Computed values

According to DFT-PBEsol, Li2AgSn (F-43m) (remark: without LO-TO splitting) has a top zone-centre optical mode of 345 cm^-1.